First-principles data

Within r²SCAN, orthorhombic Y3AgPd2Si2Ge (space group Amm2) (uniaxial strain ∥ [100]: +2%) is found to have a volume per atom of 19.4 Å^3/atom. Within GGA-PBEsol, trigonal ScAlSi2 (space group P-3m1) is found to have a volume per atom of 17.4 Å^3/atom. monoclinic ordered Cd0.8Hg0.2S0.8Te0.2 (space group Cm) ((001)-plane biaxial strain: -0.8%) was studied in Stillinger-Weber (force field), where its volume per atom equals 26.2 Å^3/atom. Lu2RuIr (space group Fm-3m) was studied in HSE, where its volume per atom equals 18.5 Å^3/atom.